Simulation summary

Q: What does r²SCAN on r²SCAN+rVV10 geometries give for a (10$\bar{1}$0)-cut slab of B4 (wurtzite, P63mc) AlN with 6 cationic layers and vacuum on both sides (3×2 lateral cell (92 Å²), no adsorbates, 1 substitutional In at Al sites, dopants in the film centre) (remark: not checked against measurements)?
A: The solution energy (taking up wurtzite InN and giving off wurtzite AlN) is 0.659 eV per In and the doping-induced change in vacuum-level offset (absolute value) is 0.04 eV.

Task: estimate the one-shot HSE06 on r²SCAN+rVV10 orbitals and geometries result for a freestanding (001)-oriented monoclinic Hf$_{0.5}$Zr$_{0.5}$O$_{2}$ (P21/c) thin film with a thickness of 6 cation layers (layer-ordered Hf/Zr, (2×1) surface cell, no adsorbates, 2 In on Hf sites with 1 O vacancy per 53 Å² cell, dopants in the first cation layer on the face with the lower pre-doping vacuum level) (remark: not checked against measurements).
Answer: dopant solution energy per In atom, bixbyite In$_{2}$O$_{3}$ consumed and monoclinic HfO$_{2}$ released 0.002 eV per In